Calculated properties

Si dangling bond (backed by two C and one N) with added H near the interface of nitrided SiO2 on 4H-SiC(11-20), 0.7 Å into the 4H-SiC from interface 2 by DFT-HSE06 (remark: one site in one model; shallow levels aren't counted; a lower structure may be missing) -> energetically favoured defect charge q throughout the energy gap of 4H-SiC 0.00 e